Pd<sub>7</sub>SiAl<sub>8</sub> in I4/mmm, dopants close together
functional: PET-MAD-S 1.6 (machine-learned potential)
pair association energy (negative favors association): 0.107 eV

Pb<sub>4</sub>Sn<sub>4</sub>Se<sub>2</sub>SbTe<sub>5</sub> in Cm, dopants far apart
functional: hybrid DFT (HSE06)
remark: doubtful: it includes the strain energy of another functional's geometry
pair association energy (negative favors association): 0.171 eV

Ti<sub>11</sub>PbAl<sub>4</sub>O<sub>2</sub> in P4mm, intermediate pair configuration
functional: DFT (r2SCAN)
pair association energy (negative favors association): 0.023 eV

Sn<sub>2</sub>Ge<sub>2</sub>BSi<sub>7</sub> in P1, dopants close together
functional: DFT (r2SCAN)
remark: doubtful: the reference from which the result counts may be unsound
pair association energy (negative favors association): 0.856 eV

Zn<sub>15</sub>CdS<sub>10</sub>Te<sub>6</sub> in Cm, dopants close together
functional: r2SCANh
remark: doubtful: it includes the strain energy of another functional's geometry
pair association energy (negative favors association): -0.014 eV

Ta<sub>7</sub>PbW<sub>8</sub> in Amm2, intermediate pair configuration
functional: HSE03
remark: doubtful: it includes the strain energy of another functional's geometry
pair association energy (negative favors association): -0.021 eV

Ir<sub>4</sub>SnP<sub>11</sub> in P1, intermediate pair configuration
functional: PET-OMAD-S (machine-learned potential)
pair association energy (negative favors association): -0.217 eV

Hf<sub>6</sub>Zn<sub>5</sub>CoN<sub>2</sub> in R-3m, dopants far apart
functional: DFT-LDA
remark: doubtful: it includes the strain energy of another functional's geometry
pair association energy (negative favors association): -0.171 eV

Ba<sub>6</sub>Ni<sub>2</sub>SiO<sub>7</sub> in P1, dopants far apart
functional: r2SCAN0
remark: doubtful: it includes the strain energy of another functional's geometry
pair association energy (negative favors association): -4.757 eV

Mg<sub>2</sub>Ag<sub>2</sub>Ga<sub>2</sub>Se<sub>5</sub>I in P1, dopants close together
functional: hybrid DFT (HSE06)
remark: doubtful: it includes the strain energy of another functional's geometry
pair association energy (negative favors association): -1.097 eV

In2AlGa5As6Sb2 in Pm, close pair
functional: DFT (PBEsol)
pair association energy (negative favors association): -0.007 eV

Mg<sub>6</sub>PSe<sub>5</sub> in Cm, dopants close together
functional: DFT (r2SCAN)
remark: doubtful
pair association energy (negative favors association): -1.534 eV

In3Ga9Al12Ge2As22 in P1, close pair
functional: DFT (r2SCAN)
remark: doubtful: the reference from which the result counts may be unsound
pair association energy (negative favors association): -0.401 eV

HfIn<sub>7</sub>Bi<sub>8</sub> in C2, dopants far apart
functional: HSE12
remark: doubtful: it includes the strain energy of another functional's geometry
pair association energy (negative favors association): 0.553 eV

Ga<sub>8</sub>Al<sub>4</sub>As<sub>2</sub>BiSb<sub>9</sub> in Pm, dopants close together
functional: DFT (PBEsol)
pair association energy (negative favors association): -0.005 eV

Ba7Tl12Zn2S14 in P1, far pair
functional: hybrid DFT (HSE06)
remark: doubtful: it includes the strain energy of another functional's geometry
pair association energy (negative favors association): -0.562 eV

Mg<sub>7</sub>ReC<sub>12</sub> in C2/m, dopants close together
functional: SevenNet-0+D3(BJ) (machine-learned potential)
pair association energy (negative favors association): -0.316 eV

AlIn<sub>8</sub>As<sub>9</sub> in R3m, dopants far apart
functional: DFT (PBEsol)
pair association energy (negative favors association): -0.046 eV

Ta<sub>2</sub>Mo<sub>2</sub>SSe<sub>6</sub>I in Cm, intermediate pair configuration
functional: DFT-LDA
remark: doubtful: it includes the strain energy of another functional's geometry
pair association energy (negative favors association): 0.095 eV

Ca<sub>10</sub>InHg<sub>5</sub> in Cmmm, dopants close together
functional: hybrid DFT (HSE06)
remark: doubtful: it includes the strain energy of another functional's geometry
pair association energy (negative favors association): -0.053 eV

CoRh<sub>7</sub>Al<sub>8</sub> in I4/mmm, dopants close together
functional: MACE-MPA-0 (machine-learned potential)
pair association energy (negative favors association): -0.040 eV

Nb<sub>7</sub>ReRh<sub>8</sub> in I4/mmm, intermediate pair configuration
functional: r2SCAN+SOC
remark: doubtful: it includes the strain energy of another functional's geometry
pair association energy (negative favors association): 0.255 eV

Y<sub>7</sub>AuO<sub>12</sub> in C2/c, dopants far apart
functional: PET-OMat-S (machine-learned potential)
pair association energy (negative favors association): 0.014 eV

Ru<sub>7</sub>SSi<sub>8</sub> in P1, dopants close together
functional: PET-MAD-S 1.6 (machine-learned potential)
remark: doubtful: a label or description may not fit the structure that was computed
pair association energy (negative favors association): -0.259 eV

Ga<sub>6</sub>Al<sub>9</sub>As<sub>2</sub>P<sub>10</sub>Sb<sub>3</sub> in C2, dopants close together
functional: GFN1-xTB (tight binding)
pair association energy (negative favors association): 0.011 eV

Sn<sub>2</sub>Pb<sub>19</sub>S<sub>15</sub>Se<sub>6</sub> in Cm, dopants far apart
functional: CHGNet 0.3.0 (machine-learned potential)
pair association energy (negative favors association): 0.009 eV

Zr<sub>7</sub>TiCo<sub>4</sub> in Imma, dopants far apart
functional: EAM (force field)
remark: doubtful: it relaxed to a cell whose proportions differ from the given one's by over 8%
pair association energy (negative favors association): 0.018 eV

Pd7PtGe4Si4 in Cm, close pair
functional: MACE-MPA-0 (machine-learned potential)
pair association energy (negative favors association): -0.169 eV

Sc3Ir6Al2Ga19 in P1, middle pair
functional: DFT (r2SCAN)
remark: doubtful: the cells may differ in a second way, such as a distortion that only some of them made, so their differences needn't come from the stated change
pair association energy (negative favors association): -0.299 eV

TaMo<sub>3</sub>Se<sub>7</sub>Cl in P1, intermediate pair configuration
functional: r2SCAN+D3(BJ)
remark: doubtful: the cell, or its vacuum, may be too small for this result
pair association energy (negative favors association): 0.486 eV

BeAl<sub>6</sub>P<sub>2</sub>As<sub>5</sub> in C2, dopants close together
functional: GFN1-xTB (tight binding)
remark: doubtful: it includes the strain energy of another functional's geometry
pair association energy (negative favors association): 0.213 eV

Mg19Sn2In3 in P1, close pair
functional: DFT (r2SCAN)
remark: doubtful
pair association energy (negative favors association): 0.173 eV